B3LYP-D4/C-PCM with no outer waters gives the [Ti(C2O4)2(OH)2]²⁻ dianion in the aqueous phase (distorted octahedral, singlet, ligand bound by 4 carboxyl O; ligand, in any protonation state: oxalate) a shortest bond length from Ti to the ligand's carboxyl O of 2.016 Å, a longest bond length from Ti to the ligand's carboxyl O of 2.090 Å and a bond length from Ti to hydroxide of 1.827 Å.